First-principles data

Compound; System; Theory; Remark; Result
shorted FeCAP made of (001)-oriented Pca21 Hf₀.₅Zr₀.₅O₂ and (111)-oriented, titanium-terminated TiN electrodes; 8 cation planes thick, ordered alloy, rock-salt TiN strained to fit the film, abrupt single-domain model, polarization counted from cubic fluorite, with 1/6 O added for each outermost cation at its top interface, at the bottom electrode; RPBE on r²SCAN+rVV10 geometries; "the same calculation in r2SCAN+rVV10 missed its lab check; sensitive to spin; includes any change in the interface's bonding"; switching-induced shift of the electron injection barrier (P away from minus toward the electrode) 0.30 eV
SrNbO₃/t-PbZr₀.₅Ti₀.₅O₃ (P4mm)/SrNbO₃ (001) junction with NbO₂-terminated electrodes at zero bias (short circuit); 17 cation planes thick, ending in PbO, ordered alloy, cubic perovskite SrNbO3 strained to fit the film, abrupt single-domain model; spin-polarized r²SCAN+rVV10 on geometries relaxed without spin; "the same calculation in r2SCAN+rVV10 missed its lab check; sensitive to spin; carriers spilled into the film in r2SCAN+rVV10, so barriers and fields reflect a pinned band edge, not the interface; includes any change in the interface's bonding"; switching-induced shift of the electron injection barrier (P away from minus toward the electrode) 0.35 eV
ZrB₂(0001)/w-Al₀.₇₅Sc₀.₂₅N(0001)/ZrB₂(0001) junction in short circuit with B termination of both electrodes; ZrB₂ of AlB₂ structure type constrained to the film's in-plane cell, ordered alloy 8 cationic layers thick with minority cations along zigzag chains, one domain, sharp interfaces; r²SCAN+rVV10; "this method missed its lab check; includes any change in the interface's bonding"; "switching-induced shift of the electron injection barrier (P away from minus toward the electrode) -1.18 eV; electron barrier change ΔΦ_n upon switching, scaled to the thick-film limit (polarization away from the electrode minus toward it) -1.11 eV; effective charge-screening length l_eff -0.042 Å"
a shorted capacitor of polar (Pca21) ZrO2 (111) between Mo(111) electrodes; 6 cation planes thick, bcc Mo strained to fit the film, abrupt single-domain model, polarization counted from cubic fluorite; PBEsol on r²SCAN+rVV10 geometries; "the same calculation in r2SCAN+rVV10 missed its lab check; the electrode is strained by up to 6.8%; includes any change in the interface's bonding"; switching-induced shift of the electron injection barrier (P away from minus toward the electrode) -0.28 eV
a shorted capacitor of wurtzite Al0.67Sc0.33N (0001) between Al(111) electrodes; 8 cation planes thick, ordered alloy with zigzag chains of the rarer cation, fcc Al strained to fit the film, abrupt single-domain model, with 1/3 F added for each outermost cation at its top interface, at the top electrode; PBEsol with a finer k-mesh on r²SCAN+rVV10 geometries; "the same calculation in r2SCAN+rVV10 missed its lab check; an electrode reconstructed; includes any change in the interface's bonding"; switching-induced shift of the electron injection barrier (P away from minus toward the electrode) 0.88 eV
(001)-oriented ferroelectric BaTiO₃ film (P4mm) sandwiched between short-circuited nickel-terminated NiAl(001) electrodes; abrupt interfaces, CsCl-type NiAl strained to match a single-domain, BaO-terminated film of 17 cation planes; spin-polarized r²SCAN+rVV10 on geometries relaxed without spin; "the same calculation in r2SCAN+rVV10 missed its lab check; includes any change in the interface's bonding"; switching-induced shift of the electron injection barrier (P away from minus toward the electrode) 0.27 eV
MFM capacitor at 0 V (ferroelectric: Pca21 HfO₂ (111), both electrodes: N-terminated VN (111)); 6 cation layers thick, VN (NaCl structure) strained to the film's in-plane lattice, single-domain state, abrupt interfaces, polarization zero at cubic fluorite; PBEsol on r²SCAN+rVV10 geometries; "the same calculation in r2SCAN+rVV10 missed its lab check; the electrode is strained by up to 7.3%; an electrode reconstructed; sensitive to the k-mesh; sensitive to spin; includes any change in the interface's bonding"; switching-induced shift of the electron injection barrier (P away from minus toward the electrode) -0.12 eV
wurtzite GaN(0001) film sandwiched between two W(110) electrodes under short-circuit boundary conditions; 8 cation planes thick, bcc W strained to fit the film, single domain; PBEsol on r²SCAN+rVV10 geometries; "the same calculation in r2SCAN+rVV10 missed its lab check; an interface reacted; a band edge is near the Fermi level in r2SCAN+rVV10, so carriers may spill into the film; includes any change in the interface's bonding"; switching-induced shift of the electron injection barrier (P away from minus toward the electrode) -0.98 eV
short-circuited Mo(110)/Hf₀.₅Zr₀.₅O₂(001)/Mo(110) capacitor with a polar Pca2_1 film; 8 cation planes thick, ordered alloy, bcc Mo strained to fit the film, abrupt single-domain model, polarization counted from cubic fluorite, with 1/6 O removed for each outermost cation at its top interface, at the top electrode; PBEsol on r²SCAN+rVV10 geometries; "the same calculation in r2SCAN+rVV10 missed its lab check; includes any change in the interface's bonding"; switching-induced shift of the electron injection barrier (P away from minus toward the electrode) 0.17 eV
short-circuited Ir/BaTiO₃/Ir heterostructure (tetragonal P4mm film, all layers (001)-oriented); 17 cation planes thick, ending in BaO, fcc Ir strained to fit the film, abrupt single-domain model; RPBE on r²SCAN+rVV10 geometries; "the same calculation in r2SCAN+rVV10 missed its lab check; carriers spilled into the film in r2SCAN+rVV10, so barriers and fields reflect a pinned band edge, not the interface; includes any change in the interface's bonding"; switching-induced shift of the electron injection barrier (P away from minus toward the electrode) -0.92 eV
wurtzite GaN(0001) film sandwiched between two Au(111) electrodes under short-circuit boundary conditions; 8-cation-layer film, fcc Au electrodes strained to the film's lattice, monodomain, sharp interfaces; PBEsol on r²SCAN+rVV10 geometries; "the same calculation in r2SCAN+rVV10 missed its lab check; includes any change in the interface's bonding"; switching-induced shift of the electron injection barrier (P away from minus toward the electrode) 0.72 eV
SrRuO₃/t-PbTiO₃ (P4mm)/SrRuO₃ (001) junction with SrO-terminated electrodes at zero bias (short circuit); 25 cation layers, TiO₂-terminated, cubic perovskite SrRuO₃ strained to match the film, abrupt interfaces, single domain; TASK on r²SCAN+rVV10 geometries; "the same calculation in r2SCAN+rVV10 missed its lab check; sensitive to spin; carriers spilled into the film in r2SCAN+rVV10, so barriers and fields reflect a pinned band edge, not the interface; includes any change in the interface's bonding"; switching-induced shift of the electron injection barrier (P away from minus toward the electrode) 2.33 eV